{"formula": "RbYS2", "sg": "R-3m", "xc": "r²SCAN+rVV10", "hole mass (in the ab plane) [m_e]": 0.64, "hole mass (along c) [m_e]": 4.4}
{"formula": "Ca2AlVO5", "sg": "Cm", "xc": "r²SCAN+U", "hole mass (at 4° from the normal to the ab plane) [m_e]": 2.3, "hole mass (at 4° from a) [m_e]": 4.0}
{"formula": "Ni3(PO4)2", "sg": "Cmce", "xc": "r²SCAN+U", "hole mass (along a) [m_e]": 2.2, "hole mass (along c) [m_e]": 5.5, "hole mass (along b) [m_e]": 13}
{"formula": "Mg2CoCr3S8", "sg": "R-3m", "xc": "DFT (r2SCAN)", "hole mass (in the ab plane) [m_e]": 5.1, "hole mass (along c) [m_e]": 4.9}
{"formula": "LaAcO2(O2)", "sg": "Cm", "xc": "DFT (r2SCAN)", "hole mass (along b) [m_e]": 2.4, "hole mass (at 3° from [10−1]) [m_e]": 2.4, "hole mass (at 4° from [101]) [m_e]": 9.9}
{"formula": "Rb2SrCeTe4", "sg": "P2/m", "xc": "r²SCAN+rVV10", "hole mass (along b) [m_e]": 0.67, "hole mass (at 13° from the normal to the bc plane) [m_e]": 1.1, "hole mass (at 13° from c) [m_e]": 3.1}
{"formula": "C28H16Cd2N4O8", "sg": "P-1", "xc": "r²SCAN+rVV10", "hole mass (at 19° from [1−10]) [m_e]": 2.6, "hole mass (at 7° from [110]) [m_e]": 33}
{"formula": "Ra2TcF8", "sg": "C2/m", "xc": "DFT (r2SCAN)", "hole mass (at 2° from c) [m_e]": 13}